{"compound": "Pb₆SSe₂Te₃", "space_group": "P3m1", "method": "rev-vdW-DF2", "atomic volume [Å³/atom]": 42}
{"compound": "IrCu3", "space_group": "Pmm2", "method": "MACE-MPA-0 (machine-learned potential)", "atomic volume [Å³/atom]": 13}